{"formula": "amorphous Ga₂O₃", "case": "H atom (of a hydroxyl; nearest O at 0.977 and 1.73 Å; its O has Ga at 1.88 Å (which has 4 O), Ga at 2.08 Å (5 O)) at interstitial H (charge +1; as a hydroxyl; nearest metals Ga at 2.4 Å, Ga at 2.5 Å, Ga at 2.5 Å, Ga at 2.7 Å and Ga at 2.8 Å)", "xc": "HSE06 on r²SCAN geometries", "remark": "such values missed their lab check, which had only other elements; a learned potential made the glass", "²H quadrupolar coupling constant (C_Q) [MHz]": 0.247, "ηQ": 0.07}
{"formula": "homogeneous gas-phase silylation step ZrF₄ + SiH₄ → Zr(SiH₃)F₃ + HF", "xc": "ωB97X-D3(BJ)", "entropy change of the reaction at 298 K and 1 bar [J/(mol K)]": 24.1, "ZPE contribution to the enthalpy of reaction [kJ/mol]": -0.4}
{"formula": "HfO₂ doped with 12.5% Mo (cation-site basis) in the polar orthorhombic Pca2_1 phase, with 6.25% cation vacancies (cation-site basis) as charge compensation", "case": "all stresses relaxed to zero, one SQS model Hf₂₆Mo₄O₆₄, homogeneous (not domain-wall) switching with polar and spacer layers swapped", "xc": "r²SCAN+rVV10", "mean anion displacement between the two polarization states, relative to the cations [angstrom]": 0.479, "effective charge of an anion over its travel [e]": -1.86}
{"formula": "reaction of adsorbed RuF₂ with adsorbed H to form adsorbed RuF and adsorbed HF on the (110) surface of CsCl-structured RuSi terminated by both Ru and Si", "xc": "rev-vdW-DF2", "Ru-F bond length in the transition state (breaking bond) [angstrom]": 2.10, "transition-state F–H distance for the bond being formed [angstrom]": 1.39, "abs(ν_imag) at the TS, rigid slab [cm^-1]": 800, "net charge on the adsorbate at the saddle point (Bader partitioning) [e]": -0.80, "zero-point energy contribution to the forward activation barrier [eV]": -0.07}
{"formula": "Al₂La", "sg": "Fd-3m", "case": "Cl substituting for Al in an off-center position", "xc": "GGA-PBEsol", "remark": "not checked against measurements", "ΔEf relative to the most stable Cl site (Al-rich limit set by E_f = 0 for a native defect) [eV]": 2.01, "ΔEf relative to the most stable Cl site (La-rich limit set by E_f = 0 for a native defect) [eV]": 0.00, "ΔEf relative to the most stable Cl site (midpoint chemical potentials) [eV]": 0.22}
{"formula": "SrIn₃", "sg": "P6₃/mmc", "case": "cell and coordinates from the r²SCAN meta-GGA", "xc": "r²SCAN + Boltzmann transport with a constant mean free path", "remark": "this method missed its lab check", "Hall carrier concentration nH at 295 K (from the magnitude of the mean RH) [×10²² cm⁻³]": 1.62, "295 K Hall mobility per nm of MFP [cm²/(V s)]": 2.79}
{"formula": "SiHMe3 adsorbed on α-quartz SiO2(0001) with 9.7 geminal silanols per nm²", "case": "adsorbed as the whole molecule, 0.70 per square nanometre", "xc": "HSE06-D3//r²SCAN+rVV10", "remark": "the same calculation in r2SCAN+rVV10 missed its lab check", "Ead (negative values indicate attraction to the surface) [eV]": -0.41}
{"formula": "InGaZnO₄ (amorphous, low density, 5.53 g/cm³)", "case": "In atom (with a share of the trapped electrons; neighbours O at 2.11, 2.13 and 2.41 Å; nearest metal Zn at 2.61 Å; 4.38 Å from the defect) at interstitial H (charge -1; as a hydroxyl; nearest metals Zn at 2.5 Å, Zn at 2.5 Å, Zn at 2.7 Å, Zn at 3.2 Å and Zn at 3.6 Å)", "xc": "r²SCAN ΔSCF", "remark": "not checked against measurements; a learned potential made the glass; it may ionize in a larger cell; metals trap two of the electrons, and in HSE06 such forms are almost never as stable as charge +1; includes a lasting rearrangement of the glass; without the cell's charged background, about 0.2 eV higher per unit of positive charge", "ΔBE(In 3d) relative to the In mean in the defect-free film [eV]": -0.78}
{"formula": "pair of neutral Rh and Pt atoms in vacuum", "case": "zero of energy at infinitely separated atoms, lowest electronic state obtained", "xc": "scalar-relativistic PBE0", "remark": "not checked against measurements; lacks spin-orbit coupling, which matters here", "interatomic potential at 1.8 Å [eV]": 2.081, "interatomic potential at 2 Å [eV]": -1.644, "interatomic potential at 2.2 Å [eV]": -2.586}
{"formula": "monoclinic hafnium dioxide", "sg": "P2₁/c", "case": "beryllium incorporated on the hafnium sublattice (BeHf), total magnetization (μB): 0 for q = 0, 1 for q = -1, metastable minimum for q = 0", "xc": "HSE06", "remark": "it has rearranged away from the named sites; the same atoms are lower as another defect; one charge is never the lowest (negative U); the host also self-traps holes; from an extrapolated curve; such barriers missed their lab check, and real ones can be far lower", "Eb (Marcus), hole capture, q = -1 [eV]": 0.38}
{"formula": "aqueous reaction with reactants Si(NH₂)₂(NHSiH₃)₂ and H₂O and products NH₃ and Si(OH)(NH₂)(NHSiH₃)₂", "case": "in pure water, 1 M undissociated molecules, continuum solvation only", "xc": "PBE0-D3(BJ)/SMD//B3LYP-D4", "remark": "checked against only a few measurements", "free energy of reaction ΔGr (T = 25 °C) [kJ/mol]": -46.9}
{"formula": "pair of neutral P and Sb atoms in vacuum", "case": "CM-frame energies, classical scattering off the repulsive wall of the lowest electronic state found", "xc": "scalar-relativistic Hartree-Fock", "remark": "not checked against measurements; the basis may hold a barely bound electron too tightly", "momentum-transport cross section for collisions at 3000 eV [Å²]": 0.618}
{"formula": "amorphous In₂O₃", "case": "mean spectrum of 8 random O atoms, quenched sample no. 1, free of defects, convolved with a 1 eV broadening function, energies calibrated on the observed peak of ZnO", "xc": "r²SCAN with half a core hole", "remark": "such values missed their lab check; a learned potential made the glass", "X-ray absorption onset E_onset at the O K edge (0.25 Mb criterion) [eV]": 531.47, "E_centroid (O K-edge XAS, 528–548 eV) [eV]": 538.25, "O K-edge NEXAFS peak position (1st of 2) [eV]": 533.5, "energy position of oxygen K-edge XANES peak 2 of 2 [eV]": 538.2}
{"formula": "Cu at the Σ13 (510)[001] symmetric tilt grain boundary in bcc Mo", "case": "substituting on the most open Mo site, one solute atom per 0.76 nm²", "xc": "r²SCAN", "remark": "this method missed its lab check", "impurity segregation energy with respect to the substitutional position in bulk Mo (negative = attractive) [eV]": -0.18}
{"formula": "amorphous Ta2O5 with 4.7 OH per nm²", "case": "reaction O-[C3H9Si]* + Ru(EtCp)2 → O-Ru(EtCp)* + [C3H9Si]EtCp (Ru(EtCp)2 = bis(ethylcyclopentadienyl)ruthenium) at a full inhibitor layer of (dimethylamino)trimethylsilane (bound by SiMe3(NMe2) + H* → SiC3H9* + C2H7N; 3.9 per nm²), 1.27 nm² cell, gas at 10 Pa", "xc": "transition-state theory on rev-vdW-DF2//r²SCAN+rVV10", "remark": "not checked against measurements; crowded by its periodic images; from a constrained structure, not a true saddle; one patch of a glass that a learned potential made; the final products' energy is unknown; the slab has a lower form; with estimated vibrations", "log10 of the net rate per site in s⁻¹ at 150 °C, for this reaction in the absence of competing ones": -72.8, "log10 of the net rate per site in s⁻¹ at 250 °C, for this reaction in the absence of competing ones": -59.4, "log10 of the net rate per site in s⁻¹ at 350 °C, for this reaction in the absence of competing ones": -50.2}
{"formula": "pair of neutral P and Rh atoms in vacuum", "case": "lowest electronic state found, interaction energy divided by the bare nuclear Coulomb repulsion", "xc": "scalar-relativistic r²SCAN", "remark": "not checked against measurements", "screening function of the repulsive pair potential at 0.5 Å": 0.0641, "screening function of the repulsive pair potential at 0.6 Å": 0.0440, "screening function of the repulsive pair potential at 0.7 Å": 0.0312, "screening function of the repulsive pair potential at 0.8 Å": 0.0221, "screening function of the repulsive pair potential at 0.9 Å": 0.0151, "screening function of the repulsive pair potential at 1 Å": 0.0101}
{"formula": "Ru(OH)* → Ru* + OH* on the Ru(0001) surface", "xc": "non-spin-polarized r²SCAN+rVV10//rev-vdW-DF2 in VASP", "remark": "the same calculation in rev-vdW-DF2 missed its lab check; these minima needn't be the lowest", "forward activation energy from the local minimum immediately preceding the transition state [eV]": 0.183, "reverse Ea from the product-side minimum next to the TS [eV]": 0.371}
{"formula": "In-Ga-Zn oxide (amorphous, 2:1:2 metal atomic ratio)", "case": "O atom (bonded to 3 In at 2.11 to 2.15 Å), defect-free quenched configuration #1", "xc": "r²SCAN", "remark": "such values missed their lab check; a learned potential made the glass", "¹⁷O NMR quadrupolar coupling parameter C_Q [MHz]": 4.27, "ηQ": 0.57}
{"formula": "interstitial hydrogen in amorphous indium gallium zinc oxide (In:Ga:Zn = 4:1:1)", "case": "mean value over the sites", "xc": "HISS", "remark": "a learned potential made the glass; leaves out levels buried in the valence band, so may be too shallow", "EKS(H, occupied) − EC at charge state -1 [eV]": -2.53}
{"formula": "H-covered Si(001)-2×1, with one Ge atom in the nearest like top site that isn't bonded to the site", "case": "reaction H* + H* → H2(g) (recombinative desorption) at the two atoms of one dimer (Si-H and Si-H), 2.36 nm² cell", "xc": "transition-state theory on RPBE//r²SCAN+rVV10", "remark": "r2SCAN+rVV10 missed its lab check on barriers", "log k (base 10, s⁻¹), 400 °C": -5.1, "log k (base 10, s⁻¹), 600 °C": -0.8, "log k (base 10, s⁻¹), 800 °C": 1.9, "log k (base 10, s⁻¹), 1000 °C": 3.7}
{"formula": "In-Ga-Zn oxide (amorphous, 3:1:2 metal atomic ratio)", "case": "In atom (with a share of the trapped electrons; neighbours O at 2.05, 2.14, 2.15 and 2.37 Å; nearest metal In at 2.82 Å; 5.1 Å from the defect) at interstitial H (charge -1; as a hydroxyl; nearest metals Zn at 2.3 Å, In at 2.4 Å, In at 2.7 Å, In at 2.8 Å and In at 3.0 Å)", "xc": "HSE06 ΔSCF on r²SCAN geometries", "remark": "not checked against measurements; a learned potential made the glass; metals trap two of the electrons, and in HSE06 such forms are almost never as stable as charge +1; includes a lasting rearrangement of the glass; without the cell's charged background, about 0.2 eV higher per unit of positive charge", "ΔBE(In 3d) relative to the In mean in the defect-free film [eV]": -0.35}
{"formula": "gas-phase dissociative ionization e⁻ + Se(SMe)2 → Se(SMe)⁺ + SMe + 2 e⁻", "xc": "PBE0-D3(BJ)//ωB97X-D3(BJ)", "remark": "not checked against measurements", "minimum energy thermochemically required for the reaction at 0 K [eV]": 10.64}
{"formula": "Ag at the Σ5 (210)[001] symmetric tilt grain boundary in fcc Rh", "case": "substituted for Rh, areal solute concentration 3.1 atoms/nm²", "xc": "PBEsol + Landauer transport", "remark": "the same calculation in r2SCAN missed its lab check on pure metals' clean boundaries; may not be converged", "solute-induced increase in specific grain boundary resistance [fΩ m²]": 0.095, "AR [fΩ m²]": 0.412, "mean reflection coefficient for electrons [%]": 49.1, "Landauer G/A [×10¹⁵ S/m²]": 1.191}
{"formula": "elementary step Ti(CH₃CH(CH₃)O)(NH₃)* → Ti(NH₃)* + CH₃CH(CH₃)O* over N–Ti-terminated TiN(100)", "xc": "harmonic transition-state theory on r²SCAN+rVV10//rev-vdW-DF2", "remark": "the same calculation in rev-vdW-DF2 missed its lab check on barriers; a lower minimum than the products' lies just after the saddle", "log10 of the reverse reaction rate per site in s⁻¹ at unit coverages and 300 °C": 13.1}